Computed values

At the r2SCAN meta-GGA level, the (114) surface plane of Fe₂Co₄PdPt₈Al [P4/mmm, tetragonal] (remark: on (114)) shows a barrier to splitting gaseous H2O in r2SCAN of 0.00 eV.
According to r2SCAN meta-GGA, the (0001) surface plane of TiTa₂Au₂C₂ [R3̄m, rhombohedral] (remark: on (0001), next to Au) has a barrier to splitting gaseous H2O in r2SCAN of 1.08 eV, a barrier to splitting adsorbed H2O in r2SCAN of 1.40 eV, a transition-state energy for splitting H2O in r2SCAN of 1.08 eV and an energy of H2O's fragments side by side in r2SCAN of 0.48 eV.
At the r2SCAN meta-GGA level, the (0001) surface of Nb3V9Au6C8 [P31m] (remark: on the second side of (0001), next to Au) shows a barrier to splitting gaseous H2O in r2SCAN of 1.35 eV, a barrier to splitting adsorbed H2O in r2SCAN of 1.61 eV, a transition-state energy for splitting H2O in r2SCAN of 1.35 eV and an energy of H2O's fragments side by side in r2SCAN of 1.31 eV.
At the r2SCAN meta-GGA level, the (0001) surface plane of D88 pentatitanium trisilicide (remark: on the Ti side of (0001), with the saddle 0.77 eV below the gas) shows a barrier to splitting gaseous H2O in r2SCAN of 0.00 eV.
At the r2SCAN meta-GGA level, the (101) surface of Tc2P [Pnma] (remark: on (101), with the saddle 0.19 eV below the gas) shows a barrier to splitting gaseous H2O in r2SCAN of 0.00 eV.
According to r2SCAN meta-GGA, the (0001) surface plane of V₃₆Au₁₂C₂₅ [P31m, trigonal] (remark: on the second side of (0001), next to Au) has a barrier to splitting gaseous H2O in r2SCAN of 1.74 eV, a barrier to splitting adsorbed H2O in r2SCAN of 1.99 eV, a transition-state energy for splitting H2O in r2SCAN of 1.74 eV and an energy of H2O's fragments side by side in r2SCAN of 1.30 eV.
At the r2SCAN meta-GGA level, the (001) surface plane of V₅S₆ [C2/m, monoclinic] (remark: on (001), O next to V, H to S) shows a barrier to splitting gaseous H2O in r2SCAN of 0.32 eV, a barrier to splitting adsorbed H2O in r2SCAN of 1.20 eV, a transition-state energy for splitting H2O in r2SCAN of 0.32 eV and an energy of H2O's fragments side by side in r2SCAN of -0.09 eV.
At the r2SCAN meta-GGA level, the (101̄0) surface plane of Ni₆BP₂ [P6̄2m, hexagonal] (remark: on (10−10), next to Ni) shows a barrier to splitting gaseous H2O in r2SCAN of 0.28 eV, a barrier to splitting adsorbed H2O in r2SCAN of 0.83 eV, a transition-state energy for splitting H2O in r2SCAN of 0.28 eV and an energy of H2O's fragments side by side in r2SCAN of -0.78 eV.
At the r2SCAN meta-GGA level, the (202̄1) surface plane of LaNi₆Ge₄ [P6̄m2, hexagonal] (remark: on the NiGe side of (20−21), with the saddle 0.45 eV below the gas) shows a barrier to splitting gaseous H2O in r2SCAN of 0.00 eV.
According to r2SCAN meta-GGA, the (100) surface of V5S8 [C2/m] (remark: on the second side of (100), O next to V, H to S) has a barrier to splitting gaseous H2O in r2SCAN of 0.02 eV, a barrier to splitting adsorbed H2O in r2SCAN of 0.99 eV, a transition-state energy for splitting H2O in r2SCAN of 0.02 eV and an energy of H2O's fragments side by side in r2SCAN of -0.60 eV.
At the r2SCAN meta-GGA level, the (0001) surface plane of Sc₅Hf₆N₁₂ [P3̄m1, trigonal] (remark: on (0001), O nearest to Hf, H to N) shows a barrier to splitting gaseous H2O in r2SCAN of 0.05 eV, a barrier to splitting adsorbed H2O in r2SCAN of 0.42 eV and a transition-state energy for splitting H2O in r2SCAN of 0.05 eV.
According to r2SCAN meta-GGA, the (001) surface plane of Ta₃SiB₄ [Pmmm, orthorhombic] (remark: on (001), O next to Si, H to Si and Ta) has a barrier to splitting gaseous H2O in r2SCAN of 0.80 eV, a barrier to splitting adsorbed H2O in r2SCAN of 0.96 eV, a transition-state energy for splitting H2O in r2SCAN of 0.8 eV and an energy of H2O's fragments side by side in r2SCAN of -0.91 eV.
According to r2SCAN meta-GGA, the (100) surface plane of La₃Ir₂Zn [Pnma, orthorhombic] (remark: on (100), with the saddle 0.58 eV below the gas) has a barrier to splitting gaseous H2O in r2SCAN of 0.00 eV.
According to r2SCAN meta-GGA, the (001) surface of Ta2OsHg [P4/nmm] (remark: on (001), nearest to Hg) has a barrier to splitting gaseous H2O in r2SCAN of 1.27 eV, a barrier to splitting adsorbed H2O in r2SCAN of 1.49 eV and a transition-state energy for splitting H2O in r2SCAN of 1.27 eV.
According to r2SCAN meta-GGA, the (001) surface of NiCu44Ge5 [Pmm2] (remark: on the NiCu2Ge2 side of (001), next to Cu and Ni) has a barrier to splitting gaseous H2O in r2SCAN of 0.03 eV, a barrier to splitting adsorbed H2O in r2SCAN of 0.71 eV, a transition-state energy for splitting H2O in r2SCAN of 0.03 eV and an energy of H2O's fragments side by side in r2SCAN of -1.22 eV.
According to r2SCAN meta-GGA, the (001) surface plane of TaNi₄Bi [P4/nmm, tetragonal] (remark: on (001), O nearest to Bi, H to Bi and Ni) has a barrier to splitting gaseous H2O in r2SCAN of 2.12 eV, a barrier to splitting adsorbed H2O in r2SCAN of 2.26 eV and a transition-state energy for splitting H2O in r2SCAN of 2.12 eV.
At the r2SCAN meta-GGA level, the (001) surface plane of NaGaSi [P4/nmm, tetragonal] (remark: on (001), with the saddle 0.16 eV below the gas) shows a barrier to splitting gaseous H2O in r2SCAN of 0.00 eV.
At the r2SCAN meta-GGA level, the (0001) surface of BaNi2V2O8 [R-3] (remark: on (0001), with the saddle 0.02 eV below the gas) shows a barrier to splitting gaseous H2O in r2SCAN of 0.00 eV.
According to r2SCAN meta-GGA, the (001) surface of BaCu9Ge4 [I4/mcm] (remark: on (001), O next to Ba and Cu, H to Cu) has a barrier to splitting gaseous H2O in r2SCAN of 0.33 eV, a barrier to splitting adsorbed H2O in r2SCAN of 0.99 eV, a transition-state energy for splitting H2O in r2SCAN of 0.33 eV and an energy of H2O's fragments side by side in r2SCAN of -0.89 eV.
According to r2SCAN meta-GGA, the (010) surface plane of LuPtB₃ [Cmcm, orthorhombic] (remark: on (010), O nearest to B, H to Pt) has a barrier to splitting gaseous H2O in r2SCAN of 0.21 eV.
According to r2SCAN meta-GGA, the (0001) surface plane of Hf₆C₂N₅ [R3̄m, rhombohedral] (remark: on (0001), O next to Hf, H to Hf and N) has a barrier to splitting gaseous H2O in r2SCAN of 0.02 eV, a barrier to splitting adsorbed H2O in r2SCAN of 0.46 eV and a transition-state energy for splitting H2O in r2SCAN of 0.02 eV.
At the r2SCAN meta-GGA level, the (011) surface plane of MnP-type rhodium germanide (remark: on (011), nearest to Ge and Rh) shows a barrier to splitting gaseous H2O in r2SCAN of 0.26 eV, a barrier to splitting adsorbed H2O in r2SCAN of 0.63 eV, a transition-state energy for splitting H2O in r2SCAN of 0.26 eV and an energy of H2O's fragments side by side in r2SCAN of -0.72 eV.
At the r2SCAN meta-GGA level, the (130) surface plane of Hf₄ZnN₂ [Cmcm, orthorhombic] (remark: on (130), with the saddle 0.72 eV below the gas) shows a barrier to splitting gaseous H2O in r2SCAN of 0.00 eV.
At the r2SCAN meta-GGA level, the (001) surface plane of KSi₈As₃ [P2₁/m, monoclinic] (remark: on (001), with the saddle 0.07 eV below the gas) shows a barrier to splitting gaseous H2O in r2SCAN of 0.00 eV.
According to r2SCAN meta-GGA, the (0001) surface plane of Ti₃Ag₂B₄ [P3̄m1, trigonal] (remark: on (0001), next to Ag) has a barrier to splitting gaseous H2O in r2SCAN of 1.27 eV, a barrier to splitting adsorbed H2O in r2SCAN of 1.56 eV and a transition-state energy for splitting H2O in r2SCAN of 1.27 eV.
According to r2SCAN meta-GGA, the (0001) surface of Nb2TlC [R-3m] (remark: on (0001), next to Tl) has a barrier to splitting gaseous H2O in r2SCAN of 1.17 eV, a barrier to splitting adsorbed H2O in r2SCAN of 1.39 eV, a transition-state energy for splitting H2O in r2SCAN of 1.17 eV and an energy of H2O's fragments side by side in r2SCAN of 0.74 eV.
At the r2SCAN meta-GGA level, the (001) surface plane of Ti₂NbAu₂B₄ [P2₁/m, monoclinic] (remark: on (001), next to Au) shows a barrier to splitting gaseous H2O in r2SCAN of 1.24 eV, a barrier to splitting adsorbed H2O in r2SCAN of 1.53 eV, a transition-state energy for splitting H2O in r2SCAN of 1.24 eV and an energy of H2O's fragments side by side in r2SCAN of 0.63 eV.
At the r2SCAN meta-GGA level, the (112̄0) surface plane of Ru₃IrZnGa₃ [R3̄m, rhombohedral] (remark: on the RuIrZnGa side of (11−20), nearest to Ir and Ru) shows a barrier to splitting gaseous H2O in r2SCAN of 0.22 eV, a barrier to splitting adsorbed H2O in r2SCAN of 0.72 eV and a transition-state energy for splitting H2O in r2SCAN of 0.22 eV.
At the r2SCAN meta-GGA level, the (001) surface plane of Nb₂ReRuAu₂ [Pmma, orthorhombic] (remark: on (001), next to Au) shows a barrier to splitting gaseous H2O in r2SCAN of 1.61 eV, a barrier to splitting adsorbed H2O in r2SCAN of 1.85 eV, a transition-state energy for splitting H2O in r2SCAN of 1.61 eV and an energy of H2O's fragments side by side in r2SCAN of 1.43 eV.
According to r2SCAN meta-GGA, the (010) surface plane of Hf₄TlGaPbN₂ [Pmn2₁, orthorhombic] (remark: on (010), next to Tl) has a barrier to splitting gaseous H2O in r2SCAN of 1.02 eV, a barrier to splitting adsorbed H2O in r2SCAN of 1.25 eV, a transition-state energy for splitting H2O in r2SCAN of 1.02 eV and an energy of H2O's fragments side by side in r2SCAN of 0.65 eV.
At the r2SCAN meta-GGA level, the (112) surface plane of ordered Mg₀.₅Zn₀.₅Pt [I4/mmm, tetragonal] (remark: on (112), with the saddle 0.08 eV below the gas) shows a barrier to splitting gaseous H2O in r2SCAN of 0.00 eV.
According to r2SCAN meta-GGA, the (0001) surface plane of Hf₃Au₂C₂ [R3̄m, rhombohedral] (remark: on (0001), next to Au) has a barrier to splitting gaseous H2O in r2SCAN of 1.25 eV, a barrier to splitting adsorbed H2O in r2SCAN of 1.52 eV and a transition-state energy for splitting H2O in r2SCAN of 1.25 eV.